DFT results

SOGGA predicts that intermetallic ZrVCu2Ga4 (P4mm) has a computed energy band gap of 0.00 eV.
PET-MAD-S 1.6 (machine-learned potential) predicts that ε1-Cu3Ge (Pmmn) (+2% uniaxial strain along [100]) has an E_strain of 1.858 meV/atom and a uniaxial stress σ (positive in tension) of 2.383 GPa.
HSE06 hybrid DFT predicts that NaBa2O6At (Fm-3m) (-3.6% uniaxial strain parallel to [001]) has a density ρ of 6.661 g/cm^3, an average nearest-neighbor distance ⟨dNN⟩ of 2.178 Å, a shortest O–neighbor distance in the first coordination shell of 1.938 Å, a first-shell O bond distance (max.) of 1.967 Å and a strain averaged over the two transverse directions of 0.914 %.
PET-MAD-S 1.6 (machine-learned potential) gives intermetallic Nb4Pd3 (P6/mmm) a minimum optical phonon frequency ω_min at the Γ point (imaginary modes negative) of 92.86 cm⁻¹.
HSE06+D3 gives ordered Ga0.5Sc0.5N (P-3m1) (at the lattice parameters of GaAlN2) a computed smallest valence-to-conduction band gap at the same k-point of 3.650 eV.
SCAN gives Ti6PdSe2 (titanium palladium selenide) (P-62m) an average DOS within approximately ±0.2 eV of the Fermi level of 0.498 states/eV per atom.
DFT-LDA gives intermetallic CoPt2Ni5 (I4/mmm) (under uniaxial strain of +1.5% in the [001] direction, other dimensions fixed) a net magnetic moment μ of 0.67 μ_B/atom.
GGA-PBEsol predicts that Nb2Co2SiGe (P-4m2) (under uniaxial strain of +2.4% in the [001] direction, other dimensions fixed) (remark: doubtful) has a me* of 0.21 m₀.
GGA-PBEsol gives MnNi2P (manganese nickel phosphide) (P4/mmm) (remark: doubtful: it relaxed to a cell whose proportions differ from the given one's by over 8%) an average DOS within approximately ±0.4 eV of the Fermi level of 0.631 states/eV per atom and a highest spin moment of any atom of 2.606 μ_B.
M06-SX predicts that TaS2 (R-3m) (at 2 GPa) has an average DOS within approximately ±0.2 eV of the Fermi level of 0.325 states/eV per atom and a ⟨vF⟩ of 7.832 10⁵ m/s.
GGA-PBEsol gives BaMg2GaO4F (I4/mcm) a computed energy band gap of 3.19 eV.
PET-OMat-S (machine-learned potential) predicts that intermetallic Co6Cu3AlIn2 (C2/m) has an enthalpy of formation of 0.09 eV/atom.
r²SCAN+rVV10 predicts that Mg2Ge5ZnO8 (P4mm) (remark: doubtful: the gap is so narrow that the bands may be inverted) has a direction-averaged hole mass mh (harmonic mean) of 1.000 m₀.
GGA-PBEsol predicts that Sc4As2Se3 (C2/m) has an enthalpy of formation of -1.42 eV/atom.
WC predicts that B5N4Sb (Imm2) has a computed energy band gap of 0.00 eV.
GGA-PBEsol predicts that RuCoPbO6 (ruthenium cobalt lead oxide) (P312) has an average DOS within approximately ±0.4 eV of the Fermi level of 0.565 states/eV per atom, a spin polarization near the Fermi level of 11.42 % and a highest spin moment of any atom of 0.637 μ_B.
r2SCAN meta-GGA predicts that Ru6CuRhAl16 (C2/m) has a shortest Cu–neighbor distance in the first coordination shell of 2.567 Å and a first-shell Cu bond distance (max.) of 3.167 Å.
HSE06 hybrid DFT gives intermetallic Mg2GdPd (I4/mmm) an enthalpy of formation of -0.31 eV/atom.
PET-OMAD-S (machine-learned potential) gives Ag2Ta2Se5S (Cm) (-1% uniaxial strain parallel to [010]) a volume per atom of 20.0 Å³/atom.
B3LYP predicts that NaFeAlH6 (P312) (+1.5% biaxial strain in the (0001) plane, other dimensions held) has a computed smallest valence-to-conduction band gap at the same k-point of 3.460 eV.
r2SCAN meta-GGA gives intermetallic Co7AgNi2 (P3m1) a volume per atom of 11.4 Å³/atom.
DFT-LDA gives V2MoS6 (vanadium molybdenum sulfide) (P-6m2) a computed energy band gap of 0.00 eV.
SCAN predicts that intermetallic BaSn (P6_3/mmc) (at the lattice parameters of BaBi) has a ⟨vF⟩ of 2.834 10⁵ m/s.
vdW-DF2 predicts that C4Br2F6Te (C2/c) (at 1.5 GPa) has a direction-averaged hole mass mh (harmonic mean) of 1.805 m₀.